## orthorhombic CaAg2GeS4 (space group I222)
r²SCAN results
frequency of the strongest IR mode: 217 cm⁻¹
IIR of the strongest band: 422 km/mol
total integrated IR intensity: 2338 km/mol
frequency of the highest polar LO mode: 407 cm⁻¹

## cubic CuCr4VSe8 (space group F-43m)
r²SCAN results
remark: without LO-TO splitting
highest optical phonon frequency at Γ: 285 cm⁻¹